Simulation summary

An ordered monolayer of the carboxylic acid C12H22O2 (R-COOH → RCOO* + ½ H2, R = undec-10-enyl) on bare Rh(111) surface (coverage 4.02 molecules nm⁻², 1 per surface cell) was studied in rev-vdW-DF2 (remark: this kind of calculation missed its lab check; such changes were mostly too negative), where its coating-induced work function change equals -1.16 eV.